crystal; case; theory; remark; result
CH3C(CH2)CH2 adsorbed on η2-CuAl(001) terminated by Al and Cu (axes b < c < a); -; RPBE//rev-vdW-DF2; the same calculation in rev-vdW-DF2 missed its lab check; formation energy (against CH4(g) and H2(g)) 3.55 eV
interstitial O near the a-SiO2/a-InGaZnO4 interface in structure model 2; d = 0.4 Å into a-SiO2 from interface 2, configuration 2 O at q = +2 and 1 Si + 2 Zn at q = -2, EF − EV(a-InGaZnO4) = 0, O2-molecule chemical potential; HISS; "one site in one model; the defect moves or rebonds away from this site; not converged with the cell's size; not checked against measurements"; formation energy (charge -2) 5.71 eV
Rh(CH2CHCH2)2(ads) on Rh(100); -; optB88-vdW//rev-vdW-DF2; the same calculation in rev-vdW-DF2 missed its lab check; formation energy (against Rh(s), CH4(g) and H2(g)) 4.05 eV
interstitially incorporated N2 molecule in amorphous gallium-zinc oxide (Ga:Zn molar ratio of 5:1); void-adjacent site average, EF = E_CBM, vs. N2(g); DD-PBE0; "a learned potential made the glass; not checked against measurements; without dispersion"; formation energy (charge 0) 1.32 eV
SiH3SiHSiH3 adsorbed on Si-terminated IrSi(011) (axes b < a < c) precovered with 4.4 PF3 per nm²; simulation cell of 1.57 nm² in the surface plane; rev-vdW-DF2; "this method missed its lab check on clean surfaces; an adsorbate has partly split"; formation energy (against SiH4(g) and H2(g)) -0.76 eV
interstitial C near the interface of SiO2 on 4H-SiC(11-20); 1.3 Å into the amorphous SiO2 from interface 2, bonded to 1 C + 1 H + 1 O + 1 Si at charge +2, bonded to 1 O + 2 Si at charge -2, Fermi level at the VBM of 4H-SiC, against graphite; HISS; "one site in one model; the defect moves or rebonds away from this site; not checked against measurements"; "formation energy (charge +2) 0.96 eV; formation energy (charge +1) 2.54 eV; formation energy (charge 0) 3.09 eV"
oxygen interstitial near the heterointerface of an amorphous HfO2 film on amorphous InGaZnO4; z = 4.5 Å into a-InGaZnO4 (z = 0 at interface 2), nearest bonded atoms 2 O at q = +2, 1 In and 2 Zn at q = -2, εF = ε_VBM of a-InGaZnO4, μ set by molecular O2; HISS; "one site in one model; its depth differs with its charge; not checked against measurements"; formation energy (charge -1) 3.63 eV
molybdenum substituting for aluminum near the interface of amorphous Al2O3 on amorphous InGaZnO4; 0.6 Å into the amorphous Al2O3 from interface 2, at a site bonded to 4 O, Fermi level at the VBM of amorphous InGaZnO4, against bcc Mo and fcc Al; HSE06; "one site in one model; includes a wider rearrangement of the stack; not converged with the cell's size; a hybrid's energy for a metal is a doubtful reference; not checked against measurements"; formation energy (charge +2) -0.92 eV
near-interface V_O, SiO2 on the polar faces of Al0.25Ga0.75N; interface 2, Al0.25Ga0.75N (000-1) (N face)/amorphous SiO2, d = 5.8 Å into the SiO2, site bonded to 2 Si atoms, Fermi level at the VBM of Al0.25Ga0.75N, against O2 molecules; HISS; "one site in one model; a nearby site is lower; a lower state of another sort isn't counted; not checked against measurements"; formation energy (charge +1) 4.05 eV
RuF adsorbed on Ru/Si-terminated CsCl-type RuSi(110) precovered with 14.4 Ru per nm²; simulation cell of 0.97 nm² in the surface plane; rev-vdW-DF2; "this method missed its lab check on clean surfaces; the surface itself rearranges; the program warned about an electronic state"; "formation energy (against Ru(s), HF(g) and H2(g)) -1.10 eV; change in adsorption energy from the clean surface (positive if weaker) -1.98 eV"
CH3O adsorbed on Ru(10-15) precovered with 2.4 Me-amd per nm²; 1.69 nm² cell, Me-amd: N,N'-dimethylacetamidinate; rev-vdW-DF2; this method missed its lab check on clean surfaces; formation energy (against CH4(g), H2O(g) and H2(g)) 0.52 eV
Al(CH3CH(CH2)CH3)2 adsorbed on Al-terminated D023-ZrAl3(110); -; r2SCAN+rVV10//rev-vdW-DF2; "the same calculation in rev-vdW-DF2 missed its lab check; some starts fell apart, so it may be short-lived"; formation energy (against Al(s), CH4(g) and H2(g)) 4.66 eV
interstitially incorporated N2 molecule in amorphous indium-zinc oxide (In:Zn molar ratio of 1:5); for EF at the CB minimum and a reservoir of N2 gas, at the edge of a void where it settles at charge 0 as undissociated N2, one N having zero metal coordination and its partner attached to Zn at 2.23 Å; HISS; "a learned potential made the glass; not checked against measurements; without dispersion; one site in one model; includes a lasting rearrangement of the glass"; formation energy (charge 0) 0.92 eV
H adatom on the Ir(111) surface with an initial N areal density of 3.7 nm⁻²; simulation cell of 1.61 nm² in the surface plane; RPBE//rev-vdW-DF2; the same calculation in rev-vdW-DF2 missed its lab check on clean surfaces; formation energy (against H2(g)) -0.32 eV
SiHCl2 on Si-terminated Mo3Si(110) with a preadsorbed CO density of 3.0 × 10¹⁴ cm⁻²; simulation cell of 1.35 nm² in the surface plane; RPBE//rev-vdW-DF2; the same calculation in rev-vdW-DF2 missed its lab check on clean surfaces; "formation energy (against HCl(g), SiH4(g) and H2(g)) -1.92 eV; change in adsorption energy from the clean surface (positive if weaker) 0.10 eV"
CNH2 on Al/Ru-terminated RuAl(110); -; optB88-vdW//rev-vdW-DF2; the same calculation in rev-vdW-DF2 missed its lab check; formation energy (against CH4(g), NH3(g) and H2(g)) 0.62 eV
Ga on Al's site near the interface of amorphous Al2O3 on amorphous InGa3Zn2O8; 5.1 Å into the amorphous Al2O3 from interface 1, at a site bonded to 6 O, Fermi level at the VBM of amorphous InGa3Zn2O8, against α-Ga and fcc Al; HISS; "one site in one model; a hybrid's energy for a metal is a doubtful reference; not checked against measurements"; "formation energy (charge +1) 1.86 eV; formation energy (charge 0) 3.34 eV"
ScCp2 adsorbed on Sc/Si-terminated ScSi(010) (axes c < a < b); -; rev-vdW-DF2; this method missed its lab check; formation energy (against Sc(s), CH4(g) and H2(g)) 7.65 eV
Ti(CH3)2 on Si/Ti-terminated Ti5Si3(0001); -; optB88-vdW//rev-vdW-DF2; "the same calculation in rev-vdW-DF2 missed its lab check; the program warned about an electronic state"; formation energy (against Ti(s), CH4(g) and H2(g)) -0.35 eV
interstitial H near the Si(001)/Si4O5N2 interface; d = 0.0 Å from interface 1 into the a-Si4O5N2, q = +1: bonded to 1 Si, q = -1: bonded to 1 Si, Fermi level at the valence-band maximum of Si, relative to H2 molecules; r2SCAN; "one site in one model; includes a wider rearrangement of the stack; not converged with the cell's size; not checked against measurements"; formation energy (charge -1) 0.62 eV
AlHF on Al-terminated Ni2Al3(10-11); -; RPBE//rev-vdW-DF2; the same calculation in rev-vdW-DF2 missed its lab check; formation energy (against Al(s) and HF(g)) -2.00 eV
CuCp adsorbed on Al/Cu-terminated θ-CuAl2(101); -; RPBE//rev-vdW-DF2; the same calculation in rev-vdW-DF2 missed its lab check; formation energy (against Cu(s), CH4(g) and H2(g)) 6.44 eV
interstitial Cl in amorphous In-Ga-Zn oxide (In:Ga:Zn = 5:1:3); mean over sites, Fermi level at the conduction band minimum, against ½Cl2; HSE06; "a learned potential made the glass; not checked against measurements"; formation energy (charge -1) -0.46 eV
SiH2CH3(ads) on Si-terminated t-MoSi2(112) (O precoverage = 12.1 nm⁻²); simulation cell of 1.24 nm² in the surface plane; rev-vdW-DF2; "this method missed its lab check on clean surfaces; the surface itself rearranges; the layer has a lower arrangement that the search missed; may include a further rebuilding of the surface"; "formation energy (against CH4(g), SiH4(g) and H2(g)) -0.02 eV; change in adsorption energy from the clean surface (positive if weaker) 0.61 eV"